Within r²SCAN, orthorhombic Sr-Pt-Ga compound SrPtGa₄ in Cmcm, orthorhombic is found to have a strontium 4d density of states at the Fermi energy per eV per strontium atom of 0.27, a platinum 5d density of states at the Fermi energy per eV per platinum atom of 0.17, a gallium 4s density of states at the Fermi energy per eV per gallium atom of 0.052 and a gallium 4p density of states at the Fermi energy per eV per gallium atom of 0.24.
Within r²SCAN, Mg2InAl in I4/mmm is found to have an indium 5s density of states at the Fermi energy per eV per indium atom of 0.087, an indium 5p density of states at the Fermi energy per eV per indium atom of 0.41 and an aluminum 3p density of states at the Fermi energy per eV per aluminum atom of 0.45.
Within r²SCAN, ThRu3C in Pm-3m is found to have a thorium 6d density of states at the Fermi energy per eV per thorium atom of 0.062, a thorium 5f density of states at the Fermi energy per eV per thorium atom of 0.026, a ruthenium 4d density of states at the Fermi energy per eV per ruthenium atom of 0.55 and a carbon 2p density of states at the Fermi energy per eV per carbon atom of 0.026.
A-site-ordered perovskite NdCu₃Ru₄O₁₂ was studied in r2SCAN+U, where its neodymium 5d density of states at the Fermi energy per eV per neodymium atom equals 0.061, its copper 3d density of states at the Fermi energy per eV per copper atom equals 0.040, its ruthenium 4d density of states at the Fermi energy per eV per ruthenium atom equals 0.99 and its oxygen 2p density of states at the Fermi energy per eV per oxygen atom equals 0.10.
Within r²SCAN, orthorhombic La-Pd-Zn compound La₂PdZn₃ in Pmm2, orthorhombic is found to have a lanthanum 5d density of states at the Fermi energy per eV per lanthanum atom of 1.16, a lanthanum 4f density of states at the Fermi energy per eV per lanthanum atom of 0.13, a palladium 4d density of states at the Fermi energy per eV per palladium atom of 0.11 and a zinc 3d density of states at the Fermi energy per eV per zinc atom of 0.009.
tetragonal Ti-Mn-Al compound Ti₅MnAl₂ in I4/mmm, tetragonal was studied in r²SCAN, where its titanium 3d density of states at the Fermi energy per eV per titanium atom equals 0.57, its manganese 3d density of states at the Fermi energy per eV per manganese atom equals 0.55 and its aluminum 3p density of states at the Fermi energy per eV per aluminum atom equals 0.11.
Y4FeSn in P-1 was studied in r²SCAN, where its yttrium 4d density of states at the Fermi energy per eV per yttrium atom equals 0.51, its iron 3d density of states at the Fermi energy per eV per iron atom equals 0.14, its tin 5s density of states at the Fermi energy per eV per tin atom equals 0.013 and its tin 5p density of states at the Fermi energy per eV per tin atom equals 0.15.
Within r²SCAN, monoclinic Sc₅ZrP₆ (scandium zirconium phosphide) in C2/m, monoclinic is found to have a scandium 3d density of states at the Fermi energy per eV per scandium atom of 0.23, a zirconium 4d density of states at the Fermi energy per eV per zirconium atom of 0.39 and a phosphorus 3p density of states at the Fermi energy per eV per phosphorus atom of 0.069.